Simulation summary

Ti3SnO8 (space group P2); r2SCAN; energy of mixing ΔE_mix (reference states: TiO2 and SnO2, both in space group Pbcn) 13.02 meV per atom